Simulation summary

With DFT (PBEsol), we obtain for BaGa2As2 [P21/c, No. 14] a ΔH_f of -0.64 eV atom⁻¹.